Computed values

Within ωB97M-V//r2SCAN+rVV10, the reaction O-[C3H9Si]* + Hf(NEtMe)4 → O-Hf(NEtMe)3* + [C3H9Si]NEtMe (Hf(NEtMe)4 = tetrakis(ethylmethylamido)hafnium) at a full inhibitor layer of (dimethylamino)trimethylsilane (bound by SiMe3(NMe2) + H* → SiC3H9* + C2H7N; 2.8 per nm²), less one molecule per cell, on a-SiO2 (4.1 OH/nm²) (1.45 nm² surface unit cell) (remark: not checked against measurements; one patch of a glass that a learned potential made; the slab has a lower form) is found to have a transition-state energy (relative to the separated reactants) of 1.09 eV, an activation barrier (from the adsorbed state) of 2.03 eV and a reaction energy (from the separated reactants to the adsorbed products) of -0.49 eV. Within PBE0-D3(BJ), the gas-phase reaction CdMe2 + HF → CdMeF + CH4 (remark: not checked against measurements; the barrier from the reactants' complex may be much higher) is found to have an activation enthalpy at 298 K (one step, from separated reactants) of 30.5 kJ/mol and an activation entropy at 298 K and 1 bar (one step, from separated reactants) of -112 J/(mol K). P at the Σ5 (310)[001] symmetric tilt grain boundary in bcc Mo (interstitial impurity, 6.37 impurity atoms per nm²) was studied in PBEsol + Landauer transport (remark: the same calculation in r2SCAN missed its lab check on pure metals' clean boundaries; the solute changed the boundary's structure; may not be converged), where its specific resistance added to the clean boundary's equals 0.531 fΩ m², its specific resistance equals 1.17 fΩ m², its mean electron reflection probability equals 59.7 % and its Landauer conductance per area equals 0.5102 ×10¹⁵ S/m². Cu migration by the vacancy mechanism in RuTi [Pm-3m] (on Ru's site, paired with a vacancy of Ru) was studied in PBEsol on r2SCAN geometries (remark: the same calculation in r2SCAN missed its lab check; an upper bound), where its activation energy of diffusion at a fixed vacancy concentration equals 3.92 eV. Within PBEsol on r2SCAN+rVV10 geometries, an unsupported (001) nanosheet comprising 6 cationic layers of orthorhombic Pca21-ZrO2 (polar axis ∥ c, H2O coverage of 4 per 27 Å² cell on each face, face signs from as-cut P) (remark: the same calculation in r2SCAN+rVV10 missed its lab check; the film left that phase as it relaxed, and what it became depends on the search; rough, as the bare film leaves this phase) is found to have an energy change from the bare film (per H2O taken up, negative if favorable) of -1.118 eV. Within rev-vdW-DF2, CH3C(CH)NC(CH3)O on Cu(111) (remark: this method missed its lab check) is found to have a formation energy (against CH4(g), NH3(g), H2O(g) and H2(g)) of 5.53 eV. Within ωB97M-V without VV10//ωB97X-D3(BJ), gaseous WMe5 (name: pentamethyltungsten) (remark: not checked against measurements) is found to have a mean static electronic polarizability of 17.3 Å³. Within TASK, a stack of SiO2 on the polar faces of 4H-SiC (model 2) (interface 1, the Si face, (0001), of 4H-SiC against SiO2) (remark: one small model of the interface; the same calculation in HSE06 missed its lab check) is found to have a valence band offset (VBM of 4H-SiC less that of amorphous SiO2) of 2.03 eV and a conduction band offset (CBM of amorphous SiO2 less that of 4H-SiC) of 3.51 eV.